Computed values

r²SCAN gives an O atom (bonded to 1 In, 2 Ga and 1 Zn; 3.71 Å from the defect) at an O vacancy holding two H (charge 0; as two H on metals; the missing O was bonded to 3 Zn; nearest metals Zn at 1.6 Å, Zn at 2.1 Å, Zn at 2.3 Å, Zn at 3.1 Å and In at 3.7 Å) in amorphous InGaZnO4 (cooled at 270 K/ps) (remark: such values missed their lab check; a learned potential made the glass) a ¹⁷O NMR quadrupolar coupling parameter C_Q of 3.09 MHz and an EFG tensor asymmetry of 0.28.